## MgZrNi2Bi2(110) [No. 122], 6.6 Å thick film
DFT-PBEsol results
work function Φ: 4.1 eV

## Mg4Au2In [R-3m], neutral Mg vacancy (10-fold site), 28-atom cell
DFT-HSE06 results
DOS near EF (about ±0.4 eV): 0.293 states/eV per atom

## V2CuGa(001) [No. 11], 8.3 Å thick film
DFT-r2SCAN results
surface energy: 1.3 J/m^2

## V3Cr2Ru(110) [No. 123], 6.2 Å thick film
DFT-PBEsol results
work function Φ: 4.9 eV